First-principles data

* InGaZnO4 (amorphous, low density, 5.24 g/cm³), Ga atom (neighbours O at 1.81, 1.82, 1.87 and 1.92 Å; nearest metal Zn at 2.88 Å; 4.72 Å from the defect) at an O vacancy (charge +1; the missing O was bonded to 1 In, 1 Ga and 1 Zn; nearest metals In at 2.3 Å, Zn at 2.6 Å, Zn at 2.8 Å, Ga at 2.9 Å and In at 3.1 Å): LAK on r²SCAN geometries (remark: not checked against measurements; a learned potential made the glass; it may ionize in a larger cell; the isotropic part lacks core polarization; this form is never the stable one in HSE06) isotropic ⁶⁹Ga hyperfine coupling 82.0 MHz, principal ⁶⁹Ga hyperfine value (smallest in size) 78.6 MHz, principal ⁶⁹Ga hyperfine value (middle in size) 78.8 MHz, principal ⁶⁹Ga hyperfine value (largest in size) 88.6 MHz